r²SCAN gives tetragonal NbRuAl2 [I-4m2] a V/N of 15.1 Å³ per atom.